Calculations on a neutral Zn vacancy (VZn) (site 3 of 7) in ordered Cd$_{0.125}$Zn$_{0.875}$O [No. 156] (48-atom host supercell) with r2SCAN+D4 yield a theoretical energy separation between the highest filled and lowest empty states of 0.000 eV.
Calculations on Sc$_{6}$WO$_{12}$ [No. 148] with DD-r2SCANH yield a theoretical width of the largest electronic gap close to E$_{F}$ of 5.095 eV and a theoretical energy separation between the highest filled and lowest empty states of 5.095 eV.
Calculations on a Cd substitutional on Sn (CdSn) (4-fold site) in Ba$_{2}$Pd$_{4}$Sn$_{3}$Bi [No. 115] (1/9 substitution) with DFT-PBEsol yield a length of lattice vector a of 4.784 Å, a length of lattice vector c of 10.60 Å, an average distance from the dopant site to its 4 nearest neighbors of 2.849 Å and a volume change per atom of -0.146 %.
With r2SCAN+D4, we obtain for a neutral Cd vacancy (VCd) (site 4 of 4) in ordered Cd$_{0.5}$Zn$_{0.5}$Te [No. 1] (32-atom supercell, referenced to the pure elements) (remark: doubtful: it includes the strain energy of another functional's geometry) a formation energy of 2.87 eV.
With DFT-HSE06, we obtain for MgBiS2Br [C2/m] a theoretical E$_{g}$ of 3.02 eV.
Calculations on Sc$_{3}$Pd$_{2}$Cu [No. 164] with MACE-MPA-0 (machine-learned potential) (remark: without LO-TO splitting) yield an ω$_{max}$(Γ) of 186 cm-1.
With DFT-r2SCAN, we obtain for a film, in (001) orientation, of MgZrN$_{2}$ (~11 Å thick ({11-20} of the parent hexagonal lattice), outermost Mg replaced by Ca) an EA of 1.40 eV.
With r2SCAN+SOC, we obtain for the (010) facet of Sr$_{2}$N$_{2}$Cl [No. 15] (6.1 Å thin film) a D(E) averaged from about 0.2 eV below to about 0.2 eV above E$_{F}$ of 0.351 states/eV per atom.
Calculations on a neutral Sn vacancy (VSn) (site 1 of 5) in ordered Sn$_{0.3125}$Ge$_{0.375}$Si$_{0.3125}$ [No. 1] (32-atom host supercell) with DFT-r2SCAN yield a mean outward displacement of first-shell atoms from the defect site of -0.233 Å and a maximum displacement of a host atom from its unrelaxed position of 0.488 Å.
With DFT-HSE06, we obtain for the (010) surface of La3PtCu [C2/m] (8.1 Å film) an electron work function of 2.85 eV.
Calculations on RhIr$_{2}$Te$_{6}$ [No. 12] with DFT-r2SCAN yield a D(E) averaged from about 0.4 eV below to about 0.4 eV above E$_{F}$ of 0.263 states/eV per atom.
Calculations on the (010) facet of Mg$_{6}$S$_{5}$Se [No. 12] (16.6 Å thin film) with HSE12s yield an EA of 2.99 eV.
With DFT-PBEsol, we obtain for ordered Sn$_{0.4}$Ge$_{0.2}$Si$_{0.4}$ [No. 12] a length of lattice vector a of 21.60 Å, a lattice constant b of 4.169 Å, a length of lattice vector c of 5.945 Å, a theoretical density of 4.713 g/cm³, an average distance from each atom to its closest neighbor of 2.470 Å and an interaxial angle β in the conventional cell of 105.3 deg.
With MGGAC, we obtain for the (010) facet of LiMgInO$_{3}$ [No. 44] (8.6 Å thin film) a theoretical E$_{g}$ of 3.24 eV.
Calculations on Bi substituting for Te in YAsTe [Pnma] (1 in 8) with DFT-HSE06 (remark: doubtful: it includes the strain energy of another functional's geometry) yield an energy of substitution of 2.15 eV.
Calculations on the (001) facet of LaPtAl [No. 62] (3.9 Å thin film) with DFT-HSE06 yield an electron work function of 2.30 eV.
With vdW-DF-C09, we obtain for Ca$_{2}$Ir$_{2}$Al [No. 71] a D(E) averaged from about 0.4 eV below to about 0.4 eV above E$_{F}$ of 0.482 states/eV per atom.
With HSE12, we obtain for a neutral O vacancy (VO) (2-fold site) in a sheet of HfMo$_{2}$O$_{8}$ (33-atom host supercell) (remark: doubtful) an EA of 4.95 eV.
With DFT-HSE06, we obtain for HfNbIn [No. 107] (remark: doubtful: it includes the strain energy of another functional's geometry) a formation energy of -0.07 eV per atom.
With DFT-r2SCAN, we obtain for a P substitutional on As (PAs) (3-fold site) in SrAs$_{3}$ [No. 12] (1/48 substitution) a D(E) averaged from about 0.4 eV below to about 0.4 eV above E$_{F}$ of 0.087 states/eV per atom.
With DFT-PBEsol, we obtain for Cs$_{3}$KLi$_{2}$Sb$_{2}$ [No. 6] a mean atomic volume of 40.1 Å³ per atom.
With r2SCAN+SOC, we obtain for the (11-20) facet of Hf$_{4}$InC$_{2}$As [No. 187] (5.0 Å thin film) a D(E) averaged from about 0.2 eV below to about 0.2 eV above E$_{F}$ of 0.513 states/eV per atom.
With DFT-HSE06, we obtain for a film, in (110) orientation, of Cs$_{2}$LiFeCl$_{6}$ (approx. thickness 14 Å, F instead of the outermost Cl) an EA of 4.43 eV.
With PBEsol+DMFT, we obtain for the (100) facet of TiMo$_{8}$ [No. 12] (6.0 Å thin film) a max. long-lived d moment (PM state) of 0.191 μB, a maximum instantaneous local moment of a d shell of 1.868 μB and a quasiparticle mass renormalization of 1.142.
With r2SCAN+SOC, we obtain for the (010) facet of ScPd$_{6}$Ga$_{2}$ [No. 12] (6.7 Å thin film) an electron work function of 4.45 eV.
With HSE06@PBE, we obtain for the (11-20) facet of Li$_{2}$HCl [No. 166] (11.6 Å thin film) a theoretical minimum direct band gap of 4.764 eV.
Calculations on a Pb substitutional on Sn (PbSn) in Ag$_{3}$In$_{4}$Sn [No. 156] (1/4 substitution) with DFT-HSE06 (remark: doubtful: it includes the strain energy of another functional's geometry) yield an energy of substitution of 0.02 eV.
Calculations on a 2D sheet of HfZrPtSe$_{6}$ [No. 8] (1 monolayer) with mBEEF yield an EA of 4.83 eV.
With PET-OMAD-S (machine-learned potential), we obtain for the (100) facet of YPdBi$_{2}$ [No. 129] (9.2 Å thin film) a surface energy per unit area of 0.79 J/m2.
Calculations on a neutral Pd vacancy (VPd) (site 2 of 3) in MoPd$_{5}$ [No. 65] (Mo-rich environment, 36 atoms per supercell) with r2SCAN+D3(BJ)-ATM yield a formation energy of 1.64 eV.
Calculations on a Cl substitutional on C (ClC) (site 2 of 3) in Nb$_{8}$C$_{3}$N$_{5}$ [No. 38] (1/6 substitution) with DFT-r2SCAN yield a length of lattice vector a of 3.006 Å, a lattice constant b of 11.60 Å, a length of lattice vector c of 10.41 Å, an average distance from the dopant site to its 6 nearest neighbors of 2.371 Å and a volume change per atom of 2.283 %.
Calculations on NaMoF$_{6}$ [No. 225] with PBEsol+DMFT yield a max. long-lived d moment (PM state) of 0.900 μB and a maximum instantaneous local moment of a d shell of 1.480 μB.